Computed values

HSE06 + spin-orbit coupling gives mobile holes (h⁺) in Br2H12Sr7 (P-6) a Seebeck coefficient at 600 K (doping 1e+18 per cm³) of 752 μV/K, a Seebeck coefficient at 600 K (doping 1e+19 per cm³) of 553 μV/K, a Seebeck coefficient at 600 K (doping 1e+20 per cm³) of 356 μV/K and a Seebeck coefficient at 600 K (doping 1e+21 per cm³) of 163 μV/K. r2SCAN + spin-orbit coupling gives electrons in C20H12FeN8Pt (P-1) (remark: The undoped crystal's own electrons and holes change the coefficient by 10 μV/K or more up to 10¹⁸ per cm³ at 900 K, and the second set's often at heavier doping and lower temperature too. Those values hang on the gap, and on giving electrons and holes the same relaxation time. r2SCAN usually makes a gap too narrow. HSE06 gives these bands a gap of 2.79 eV; The electrons are so heavy that they may hop rather than move in bands, which the calculation assumes) a Seebeck coefficient at 600 K (doping 1e+18 per cm³) of -738 μV/K, a Seebeck coefficient at 600 K (doping 1e+19 per cm³) of -539 μV/K, a Seebeck coefficient at 600 K (doping 1e+20 per cm³) of -339 μV/K and a Seebeck coefficient at 600 K (doping 1e+21 per cm³) of -123 μV/K. HSE06 + spin-orbit coupling predicts that conduction-band electrons in Cu2S3Si (Cmc21) has a Seebeck coefficient at 600 K (doping 1e+18 per cm³) of -636 μV/K, a Seebeck coefficient at 600 K (doping 1e+19 per cm³) of -439 μV/K, a Seebeck coefficient at 600 K (doping 1e+20 per cm³) of -247 μV/K and a Seebeck coefficient at 600 K (doping 1e+21 per cm³) of -93 μV/K. r2SCAN + spin-orbit coupling predicts that conduction-band electrons in lithium strontium nitride LiSrN (P42/mmc) (remark: The undoped crystal's own electrons and holes change the coefficient by 10 μV/K or more up to 10¹⁸ per cm³ at 900 K, and the second set's often at heavier doping and lower temperature too. Those values hang on the gap, and on giving electrons and holes the same relaxation time. r2SCAN usually makes a gap too narrow. HSE06 gives these bands a gap of 1.14 eV) has a Seebeck coefficient at 600 K (doping 1e+18 per cm³) of -417 μV/K, a Seebeck coefficient at 600 K (doping 1e+19 per cm³) of -229 μV/K and a Seebeck coefficient at 600 K (doping 1e+20 per cm³) of -81 μV/K. r2SCAN + spin-orbit coupling gives conduction-band electrons in scheelite-type AgO4Tc (I41/a) a Seebeck coefficient at 600 K (doping 1e+18 per cm³) of -674 μV/K, a Seebeck coefficient at 600 K (doping 1e+19 per cm³) of -475 μV/K, a Seebeck coefficient at 600 K (doping 1e+20 per cm³) of -280 μV/K and a Seebeck coefficient at 600 K (doping 1e+21 per cm³) of -102 μV/K. r2SCAN + spin-orbit coupling gives mobile holes (h⁺) in lutetium molybdenum oxide Lu2MoO6 (C2/c) a Seebeck coefficient at 600 K (doping 1e+18 per cm³) of 701 μV/K, a Seebeck coefficient at 600 K (doping 1e+19 per cm³) of 502 μV/K, a Seebeck coefficient at 600 K (doping 1e+20 per cm³) of 303 μV/K and a Seebeck coefficient at 600 K (doping 1e+21 per cm³) of 101 μV/K. HSE06 + spin-orbit coupling gives conduction-band electrons in O11Se2V2 (C2/c) a Seebeck coefficient at 600 K (doping 1e+18 per cm³) of -720 μV/K, a Seebeck coefficient at 600 K (doping 1e+19 per cm³) of -522 μV/K, a Seebeck coefficient at 600 K (doping 1e+20 per cm³) of -325 μV/K and a Seebeck coefficient at 600 K (doping 1e+21 per cm³) of -137 μV/K. r2SCAN + spin-orbit coupling gives conduction-band electrons in monoclinic As2Se3 a Seebeck coefficient at 600 K (doping 1e+18 per cm³) of -689 μV/K, a Seebeck coefficient at 600 K (doping 1e+19 per cm³) of -491 μV/K, a Seebeck coefficient at 600 K (doping 1e+20 per cm³) of -294 μV/K and a Seebeck coefficient at 600 K (doping 1e+21 per cm³) of -105 μV/K. r2SCAN + spin-orbit coupling gives mobile holes (h⁺) in Al2B2BaO7 (R32) (remark: The holes are so heavy that they may hop rather than move in bands, which the calculation assumes) a Seebeck coefficient at 600 K (doping 1e+18 per cm³) of 843 μV/K, a Seebeck coefficient at 600 K (doping 1e+19 per cm³) of 644 μV/K, a Seebeck coefficient at 600 K (doping 1e+20 per cm³) of 446 μV/K and a Seebeck coefficient at 600 K (doping 1e+21 per cm³) of 246 μV/K. r2SCAN + spin-orbit coupling predicts that conduction-band electrons in magnesium sulfide MgS (R3m) has a Seebeck coefficient at 600 K (doping 1e+18 per cm³) of -420 μV/K, a Seebeck coefficient at 600 K (doping 1e+19 per cm³) of -228 μV/K and a Seebeck coefficient at 600 K (doping 1e+20 per cm³) of -79 μV/K. HSE06 + spin-orbit coupling predicts that mobile holes (h⁺) in calcium indium fluoride CaInF5 (C2/c) has a Seebeck coefficient at 600 K (doping 1e+18 per cm³) of 808 μV/K, a Seebeck coefficient at 600 K (doping 1e+19 per cm³) of 609 μV/K, a Seebeck coefficient at 600 K (doping 1e+20 per cm³) of 411 μV/K and a Seebeck coefficient at 600 K (doping 1e+21 per cm³) of 217 μV/K. HSE06 + spin-orbit coupling predicts that holes in Ga4Sb3As (P-43m) has a Seebeck coefficient at 600 K (doping 1e+18 per cm³) of 138 μV/K, a Seebeck coefficient at 600 K (doping 1e+19 per cm³) of 286 μV/K and a Seebeck coefficient at 600 K (doping 1e+20 per cm³) of 130 μV/K. r2SCAN + spin-orbit coupling predicts that electrons in KInP2S7 (C2) has a Seebeck coefficient at 600 K (doping 1e+18 per cm³) of -705 μV/K, a Seebeck coefficient at 600 K (doping 1e+19 per cm³) of -507 μV/K, a Seebeck coefficient at 600 K (doping 1e+20 per cm³) of -309 μV/K and a Seebeck coefficient at 600 K (doping 1e+21 per cm³) of -115 μV/K. HSE06 + spin-orbit coupling predicts that conduction-band electrons in N2S2SeY4 (C2/m) has a Seebeck coefficient at 600 K (doping 1e+18 per cm³) of -628 μV/K, a Seebeck coefficient at 600 K (doping 1e+19 per cm³) of -430 μV/K, a Seebeck coefficient at 600 K (doping 1e+20 per cm³) of -234 μV/K and a Seebeck coefficient at 600 K (doping 1e+21 per cm³) of -54 μV/K. r2SCAN + spin-orbit coupling predicts that mobile holes (h⁺) in barium arsenide BaAs3 (C2/m) (remark: The undoped crystal's own electrons and holes change the coefficient by 10 μV/K or more up to 10²⁰ per cm³ at 300 K, up to 10²⁰ at 600 K and up to 10²⁰ at 900 K, and the second set's often at heavier doping and lower temperature too. Those values, of which some even have their sign reversed, hang on the overlap, and on giving electrons and holes the same relaxation time. r2SCAN can close a real gap) has a Seebeck coefficient at 600 K (doping 1e+18 per cm³) of -2 μV/K, a Seebeck coefficient at 600 K (doping 1e+19 per cm³) of 1 μV/K, a Seebeck coefficient at 600 K (doping 1e+20 per cm³) of 30 μV/K and a Seebeck coefficient at 600 K (doping 1e+21 per cm³) of 20 μV/K. r2SCAN + spin-orbit coupling gives mobile holes (h⁺) in O6P2Pd (C2/c) (remark: The holes are so heavy that they may hop rather than move in bands, which the calculation assumes) a Seebeck coefficient at 600 K (doping 1e+18 per cm³) of 831 μV/K, a Seebeck coefficient at 600 K (doping 1e+19 per cm³) of 633 μV/K, a Seebeck coefficient at 600 K (doping 1e+20 per cm³) of 434 μV/K and a Seebeck coefficient at 600 K (doping 1e+21 per cm³) of 231 μV/K. HSE06 + spin-orbit coupling predicts that conduction-band electrons in rhenium silicide Re4Si7 (Cm) has a Seebeck coefficient at 600 K (doping 1e+18 per cm³) of -28 μV/K, a Seebeck coefficient at 600 K (doping 1e+19 per cm³) of -286 μV/K, a Seebeck coefficient at 600 K (doping 1e+20 per cm³) of -184 μV/K and a Seebeck coefficient at 600 K (doping 1e+21 per cm³) of -57 μV/K. r2SCAN + spin-orbit coupling gives mobile holes (h⁺) in barium vanadium oxide BaV2O6 (C222) a Seebeck coefficient at 600 K (doping 1e+18 per cm³) of 722 μV/K, a Seebeck coefficient at 600 K (doping 1e+19 per cm³) of 524 μV/K, a Seebeck coefficient at 600 K (doping 1e+20 per cm³) of 326 μV/K and a Seebeck coefficient at 600 K (doping 1e+21 per cm³) of 129 μV/K. r2SCAN + spin-orbit coupling predicts that conduction-band electrons in stannite-type Cu2Se4SnZn (remark: The undoped crystal's own electrons and holes change the coefficient by 10 μV/K or more up to 10¹⁸ per cm³ at 300 K, up to 10¹⁹ at 600 K and up to 10²⁰ at 900 K, and the second set's often at heavier doping and lower temperature too. Those values hang on the gap, and on giving electrons and holes the same relaxation time. r2SCAN usually makes a gap too narrow. HSE06 gives these bands a gap of 0.57 eV) has a Seebeck coefficient at 600 K (doping 1e+18 per cm³) of -75 μV/K, a Seebeck coefficient at 600 K (doping 1e+19 per cm³) of -118 μV/K and a Seebeck coefficient at 600 K (doping 1e+20 per cm³) of -115 μV/K. HSE06 + spin-orbit coupling predicts that electrons in BaSiTe3 (P-1) has a Seebeck coefficient at 600 K (doping 1e+18 per cm³) of -674 μV/K, a Seebeck coefficient at 600 K (doping 1e+19 per cm³) of -476 μV/K, a Seebeck coefficient at 600 K (doping 1e+20 per cm³) of -279 μV/K and a Seebeck coefficient at 600 K (doping 1e+21 per cm³) of -91 μV/K. HSE06 + spin-orbit coupling predicts that mobile holes (h⁺) in Cd2OS (Cm) has a Seebeck coefficient at 600 K (doping 1e+18 per cm³) of 680 μV/K, a Seebeck coefficient at 600 K (doping 1e+19 per cm³) of 482 μV/K, a Seebeck coefficient at 600 K (doping 1e+20 per cm³) of 284 μV/K and a Seebeck coefficient at 600 K (doping 1e+21 per cm³) of 93 μV/K. r2SCAN + spin-orbit coupling gives conduction-band electrons in paraelectric LiNbO3 a Seebeck coefficient at 600 K (doping 1e+18 per cm³) of -721 μV/K, a Seebeck coefficient at 600 K (doping 1e+19 per cm³) of -523 μV/K, a Seebeck coefficient at 600 K (doping 1e+20 per cm³) of -326 μV/K and a Seebeck coefficient at 600 K (doping 1e+21 per cm³) of -142 μV/K. HSE06 + spin-orbit coupling predicts that electrons in La2ScTaO7 (Imma) has a Seebeck coefficient at 600 K (doping 1e+18 per cm³) of -691 μV/K, a Seebeck coefficient at 600 K (doping 1e+19 per cm³) of -492 μV/K, a Seebeck coefficient at 600 K (doping 1e+20 per cm³) of -296 μV/K and a Seebeck coefficient at 600 K (doping 1e+21 per cm³) of -108 μV/K. HSE06 + spin-orbit coupling predicts that mobile holes (h⁺) in strontium lanthanum tantalum oxide Sr3LaTa3O12 (R3m) has a Seebeck coefficient at 600 K (doping 1e+18 per cm³) of 774 μV/K, a Seebeck coefficient at 600 K (doping 1e+19 per cm³) of 576 μV/K, a Seebeck coefficient at 600 K (doping 1e+20 per cm³) of 380 μV/K and a Seebeck coefficient at 600 K (doping 1e+21 per cm³) of 197 μV/K.